Task: estimate the DFT-r2SCAN result for V₂B (I4/mcm, #140).
Answer: enthalpy of formation -0.6 eV/atom

Q: What does r²SCAN+rVV10 give for C16H6CoN10 (P21/c)?
A: The Co 3d electron count per atom (filled states) is 7.2, the Co 3d-band center vs. VBM (occupied states) is -2.17 eV, the C 2p electron count per atom (filled states) is 2.4, the C 2p-band center vs. VBM (occupied states) is -5.84 eV, the N 2p electron count per atom (filled states) is 3.5 and the N 2p-band center vs. VBM (occupied states) is -4.56 eV.

Task: estimate the DFT-r2SCAN result for Zr2PdCu (P4/mmm).
Answer: bare Drude plasma energy 4.30 eV, lowest volume plasmon energy E_p 13.12 eV, −ε_1/ε_2 at 633 nm 0.55, opaque-surface solar absorptance α_sol 36 %, VLT (10 nm film) 38 % and spectral width of the indefinite-permittivity range 0.00 eV

Q: What does r²SCAN+rVV10 give for K₃GaSe₃ (P2₁/c, #14)?
A: The electron effective mass along a direction 9° from [001] is 0.30 m0, the b-axis electron effective mass is 0.31 m0 and the effective mass of conduction electrons along a direction inclined 9° to the reciprocal lattice vector a* is 0.32 m0.